Within vdW-DF-C09, a free-standing 2D crystal of Nb2FeS6 is found to have an electronic density of states near the Fermi level (within about 0.4 eV) of 0.418 states/eV per atom, a near-EF spin polarization of -57.10 % and a maximum local spin moment of 2.163 Bohr magnetons.